monoclinic HfO2 in P21/c, La on Hf's site next to a vacancy of O, charge -2, spin 1/2, on the O site with 3 Hf at a mean 2.08 Å, about C1 symmetry, nucleus: Hf with 7 O at 2.10 to 2.24 Å, 3.27 Å from the atom with the most spin by r2SCAN on HSE06 geometries (remark: hardly checked against measurements for such a metal; the orbital term is left out, and may be large; the isotropic part lacks core polarization) => isotropic ¹⁷⁷Hf hyperfine coupling a -16.6 MHz, axial ¹⁷⁷Hf hyperfine coupling b (A∥ = a + 2b) 4.00 MHz